First-principles data

[DFT (PBEsol)] Ca6In2O in No. 225 (remark: without LO-TO splitting): maximum zone-center phonon frequency (no LO-TO splitting) = 298 1/cm
[DD-PBE0] ZrSi3O8 in Cmmm: theoretical band gap Eg = 5.47 eV